First-principles data

We ran PBE0 on Ge substituting for Si in SnHfSi2O7 [C2] (25% Ge) (remark: doubtful: the cells may differ in a second way, such as a distortion that only some of them made, so their differences needn't come from the stated change) and found that its calculated widest gap in the density of states around E<sub>F</sub> is 4.877 eV and its calculated energy gap between occupied and unoccupied states is 4.877 eV.

When indium replacing magnesium (In<sub>Mg</sub>) (site 1 of 3) in As4 Ca1 Mg5 [P-3m1] (1 in 35) is calculated with DD-RSH-CAM (remark: doubtful), the calculated widest gap in the density of states around E<sub>F</sub> is 0.513 eV and the calculated energy gap between occupied and unoccupied states is 0.513 eV.

When Nb1 Pt2 [Fmmm] is calculated with PBEsol+DMFT, the maximum PM-phase persistent d-shell moment is 0.107 μ_B, the maximum equal-time d-shell moment is 1.685 μ_B and the ratio of the quasiparticle effective mass to the band mass is 1.075.

When the (100) facet of Cu1 Na1 Te3 Zr1 [Pnma] (7.4 Å film) is calculated with HISS, the calculated energy band gap is 0.73 eV.

When Co1 Ir3 [Pmmm] is calculated with N12, the mean density of states in a window of roughly ±0.4 eV centred on E<sub>F</sub> is 1.216 states/eV per atom, the spin polarisation near the Fermi level is -6.27 % and the highest spin magnetic moment among all atomic sites is 1.126 μ_B.

We ran DFT-PBEsol on ruthenium replacing rhodium (Ru<sub>Rh</sub>) in Ir3 Rh1 Y2 [R-3m] (1 in 4) and found that its mean density of states in a window of roughly ±0.4 eV centred on E<sub>F</sub> is 0.785 states/eV per atom.

We ran DFT-HSE06 on Br3 Ca1 K1 [R-3] and found that its calculated direct band gap is 5.895 eV.

When ordered Mg<sub>0.4</sub>Zn<sub>0.1</sub>Cd<sub>0.5</sub>Se<sub>0.8</sub>Te<sub>0.2</sub> [Cm] is calculated with SevenNet-l3i5+D3(BJ) (machine-learned potential), the cell volume per atom is 28.3 A^3/atom.

We ran MACE-MPA-0+D3(BJ) (machine-learned potential) on vanadium replacing niobium in Cu1 In1 Nb1 Rh1 [F-43m] (1 in 8) and found that its substitution energy is 0.56 eV.

When L12 TiPt3 [Pm-3m] is calculated with r²SCAN+SOC, the mean density of states in a window of roughly ±0.2 eV centred on E<sub>F</sub> is 0.349 states/eV per atom and the average v<sub>F</sub> is 2.674 10⁵ m/s.

We ran DFT-PBEsol on Hf2Co6B [Fm-3m] and found that its C44 is 115.9 GPa, its highest spin magnetic moment among all atomic sites is 0.396 μ_B, its Poisson's ratio from the Hill-averaged bulk and shear moduli is 0.294, its polycrystalline longitudinal elastic wave velocity v<sub>l</sub> is 5.539 km s⁻¹, its transverse acoustic velocity v<sub>T</sub> in polycrystalline form is 2.994 km s⁻¹ and its θ<sub>D</sub> from elastic constants is 441.5 K.

When F1 P1 Ru1 Sr1 [P4/nmm] is calculated with vdW-DF3-opt1, the calculated energy band gap is 0.00 eV.

We ran optB86b-vdW on an isolated sheet of As1 Ga1 Si1 Te1 [P3m1] (4 layers) (remark: doubtful) and found that its ionization energy is 5.37 eV.

When ordered Ga<sub>0.75</sub>Al<sub>0.25</sub>P<sub>0.5</sub>Sb<sub>0.5</sub> [P3m1] is calculated with DFT-PBEsol, the cell volume per atom is 24.3 A^3/atom.

We ran DFT-HSE06 on the (110) facet of Ag9 Cu1 [P4/m] (4.5 Å film) and found that its calculated energy band gap is 0.00 eV.

We ran DFT-PBEsol on neutral interstitial nitrogen (N<sub>i</sub>) in Ag3 Au1 [I4/mmm] (32-atom cell, Au-rich) (remark: doubtful) and found that its ΔE<sub>f</sub> is 3.65 eV.

When the (010) facet of Ba1 N1 O1 Y1 [Pca2<sub>1</sub>] (8.4 Å film) is calculated with DFT-r2SCAN, the EA is 0.74 eV.

When an isolated sheet of At2 Sn1 [P6<sub>3</sub>mc] (2 layers) is calculated with r²SCAN+rVV10, the ionization energy is 5.48 eV.

We ran HISS on a neutral nickel interstitial (Ni<sub>i</sub>) in Ir3 Ni4 Pt1 Si8 [Pm] (32-atom cell) and found that its mean density of states in a window of roughly ±0.4 eV centred on E<sub>F</sub> is 0.158 states/eV per atom.

When VB2 (P6/mmm) is measured, the work function is 4.03 eV (298 K). When the (10-11) facet of AlB2-type VB<sub>2</sub> (15.6 Å film) is calculated with mBEEF, the electron work function is 4.75 eV.

We ran HSE06+D3(BJ) on a sheet of VOBr2 [Immm] (2 layers) and found that its calculated energy band gap is 1.08 eV.

We ran v2-sregTM on the (101) facet of La2 Sb1 [P4/nmm] (8.2 Å film) and found that its mean density of states in a window of roughly ±0.2 eV centred on E<sub>F</sub> is 1.313 states/eV per atom.

We ran DFT-PBEsol on tin replacing gallium (Sn<sub>Ga</sub>) in Ga1 Si2 Y2 [P4/mbm] (1 in 6) and found that its mean density of states in a window of roughly ±0.4 eV centred on E<sub>F</sub> is 0.375 states/eV per atom.

When Ag1 Au5 Cu1 Pd1 [C2/c] is calculated with DFT-r2SCAN, the heat of formation is -0.06 eV atom⁻¹.

We ran DFT-r2SCAN on Hg substituting for Cd (next to 2 S and 2 Se) in Cd5ZnS4Se2 [Pmm2] (1 in 20) and found that its lattice parameter a is 4.138 angstrom, its cell length b is 12.52 angstrom, its c-axis length is 5.896 angstrom, its avg. dopant–NN distance (4 neighbors) is 2.617 angstrom and its volume change per atom is 0.109 %.

We ran DFT-r2SCAN on Zn3CoF8 [C2/m] and found that its average distance from Zn to its 6 nearest neighbors is 2.036 angstrom.

We ran DFT-HSE06 on the (0001) facet of Hf3 In3 Zr1 [P6<sub>3</sub>/m] (7.5 Å film) and found that its mean density of states in a window of roughly ±0.2 eV centred on E<sub>F</sub> is 0.836 states/eV per atom.

We ran HISS+SOC on a sheet of AsNbO4 [P-1] (1 layer) and found that its calculated energy band gap is 4.97 eV.

We ran DFT-HSE06 on the (10-10) facet of Bi2 Sn1 Zr6 [P-62m] (20.0 Å film) and found that its calculated energy band gap is 0.00 eV.

When the (100) surface of ZrCoPt2 [I4/mmm] (7.8 Å film) is calculated with DFT-PBEsol, the electron work function is 4.42 eV.

When Ga2SeSTe [Cc] is calculated with SG4, the static dielectric constant ε<sub>0</sub> is 10.0.

We ran DFT-r2SCAN on the (100) facet of Fe4 Ni1 Pt4 [I4/mmm] (4.0 Å film) and found that its electron work function is 4.52 eV.